Computed values

rhombohedral P1 Si1 [R-3m] / r2SCAN + spin-orbit coupling / valence-band spin-splitting energy: 0.00 meV / linear-in-k valence-band spin-splitting parameter: 0.00 eV Å / energy separation of the spin-split conduction bands: 0.00 meV / conduction-band spin-splitting coefficient α: 0.00 eV Å
monoclinic Ba2 K3 Pa1 S6 [C2/m] / r2SCAN + spin-orbit coupling / valence-band spin-splitting energy: 0.00 meV / linear-in-k valence-band spin-splitting parameter: 0.00 eV Å / energy separation of the spin-split conduction bands: 0.00 meV / conduction-band spin-splitting coefficient α: 0.00 eV Å